{"formula": "Hf2TiMoSi2", "sg": "P21/m", "case": "-2.4% (010) biaxial strain", "xc": "PBE", "net moment [μB/atom]": 0.10}
{"formula": "NiO8Cl2", "case": "sheet, -0.5% biaxial strain in its plane", "xc": "PBEsol", "net moment [μB/atom]": 0.18}
{"formula": "ordered Ba0.5Sr0.5MnO3", "sg": "P-6m2", "case": "FM state", "xc": "PBEsol+U", "net moment [μB/atom]": 0.60}
{"formula": "nickel chromate (NiCrO4)", "sg": "Cmcm", "case": "+0.5% axial strain in the [100] direction", "xc": "PBE", "net moment [μB/atom]": 0.33}